Simulation summary

Calculations on ZrFe3Si2 in C2/m with Meep, on r²SCAN yield a wire-grid PER at 193 nm of 23.6 dB and a wire-grid transmission for the passed polarisation at 193 nm of 29 %.
With r2SCAN, we obtain for Y3Ge3Si2 in Fdd2 an atomic volume of 20.9 Å³/atom.